When SeSn$_{3}$Te$_{2}$ (space group P$\bar{3}$m1) (2 GPa) is calculated with PBE, the cell volume per atom is 29.8 Å³ per atom.
We ran PBE on CrFeGa$_{2}$ (space group P4/mmm) (+1.6% [110] uniaxial strain) and found that its unit cell dimension a is 3.007 Å, its cell parameter along the c axis is 5.962 Å, its crystallographic density D$_{x}$ is 7.617 g/cc, its mean nearest-neighbour distance is 2.549 Å, its shortest center-to-vertex distance in the Cr coordination polyhedron is 2.661 Å and its maximum first-shell bond length around chromium is 3.007 Å.